First-principles data

hybrid DFT (HSE06) predicts that Cs₂AgBiI₆ (space group I4/m) has a calculated band gap of 1.73 eV. r2SCAN+rVV10 gives NaPbP (space group P6₃mc) a volume of 26.5 Å³ per atom.